Q: What does PBEsol (partly with r²SCAN force constants) + T-matrix and Boltzmann transport give for V on Ga's site in ZnInGaO4 in R3m (ordered model, charge +2, no free-carrier scattering, 1e20 defects/cm³, 300 K, relaxation-time approximation) (remark: the same calculation in r2SCAN missed its lab check on dopants that give free carriers; the defect's scattering is probably a little low; the real, disordered material conducts heat much less well)?
A: The mean free path below which phonons carry 50% of the heat is 190 nm.